When CsAgO (I4/mmm) (started as I-4m2) is calculated with PBE, the total energy with respect to the I4/mmm structure is 0.00 meV/atom.

We ran LDA on GaAlAs2 (P3m1) and found that its theoretical minimum direct energy gap is 0.972 eV.